Compound; System; Theory; ZPE correction to Ea (from the adsorbed state) [eV]; ZPE(TS) − ZPE(separated reactants) [eV]; ZPE correction to E_ads before reaction [eV]; Change in zero-point energy from the separated reactants to the product [eV]
Si(100)(2×1)-H, one H atop each dimer atom; etch step (*Si)2(*SiH)SiH + Br2(g) → (*Si)2SiHBr + *SiHBr (Br2 breaking the Si-Si dimer bond), 1.18 nm² cell; r2SCAN+rVV10; -0.01; 0.00; 0.01; 0.04